Computed values

With HSE06, we obtain for a complex of a Ga self-interstitial and Mg substituting for Ga in monoclinic gallium oxide (charge +1, spin 1/2, on the Ga site with 6 O at a mean 2.00 Å, about C1 symmetry, nucleus: Ga with 4 O at 1.82 to 2.21 Å and 1 Ga at 2.48 Å, part of the defect and with the most spin) (remark: this charge is never the stable one; the isotropic part lacks core polarization) an isotropic hf interaction constant a of ⁶⁹Ga of 2321 MHz and an anisotropic part (A∥ − a_iso)/2 of the ⁶⁹Ga hyperfine interaction of 76.3 MHz. Calculations on a complex of an interstitial H atom and Mn substituting for Ga in wurtzite gallium nitride (#186) (charge +1, spin 2, about Cs symmetry, nucleus: Ga with 4 N at 1.94 to 2.02 Å, 4.45 Å from the atom with the most spin) with HSE06 (remark: the isotropic part lacks core polarization) yield an isotropic hf interaction constant a of ⁶⁹Ga of 18.2 MHz and an anisotropic part (A∥ − a_iso)/2 of the ⁶⁹Ga hyperfine interaction of 1.88 MHz.